1. Si3C4 in C2/m, +4.5% shear strain between [100] and [010]: DFT-PBEsol theoretical energy gap 0.3 eV
2. FeC4O4 in Ibam, uniaxial [100] strain of +1%: r²SCAN+rVV10 a-axis lattice constant 6.681 Å, unit-cell parameter b 13.57 Å, c-axis lattice parameter 5.423 Å, D_calc 2.268 g/cc, nearest-neighbor distance averaged over all atoms 1.223 Å, shortest O–neighbor distance in the first coordination shell 1.151 Å
3. Mo2TaNbAs6 in Cm, 3 GPa: DFT-HSE06 DOS within ~0.2 eV of EF 0.323 states/eV per atom
4. MnFe5Al6 in P4/mmm, shear strain of +2.25% between the [110] and [001] directions: LAK DOS within ~0.4 eV of EF 0.718 states/eV per atom, spin polarization near the Fermi level -55.41 %, largest on-site spin moment 3.194 μ_B
5. GeSi5 in P2/c, +3% biaxial strain in the (001) plane, other dimensions held: DFT-HSE06 theoretical minimum direct band gap 0.891 eV, directionally averaged hole effective mass (harmonic mean) 0.190 m_e, strain energy 23.99 meV atom⁻¹, mean in-plane stress σ∥ (positive = tensile) 5.866 GPa
6. CaMgSn2O6 in Pmn2_1, lattice fixed to that of CaMgTi2O6: DFT-r2SCAN electron effective mass 0.37 m_e
7. ZrCo3Al2 in P4/mmm: DFT-r2SCAN (remark: without LO-TO splitting) highest Γ-point phonon frequency 393 1/cm
8. Ta2Pt2GeSi in Pmc21, on the lattice of Ta2Ni2GeSi: DFT-HSE06 DOS within ~0.4 eV of EF 0.345 states/eV per atom
9. Ga2Al4P3Sb3 in P-4m2, (001) in-plane biaxial strain of -2.4%: HSE12s electron effective mass 0.27 m_e
10. TiVB2 in Pmc2_1, 5 GPa: DFT-r2SCAN volume per atom 10 A^3/atom
11. MnFe3Co2 in Pm: RPA@PBEsol (remark: doubtful: it includes the strain energy of another functional's geometry) formation enthalpy 0.0 eV/atom
12. Mn3Cu5 in P2/m: DFT-r2SCAN net magnetic moment μ 0.0 μ_B/atom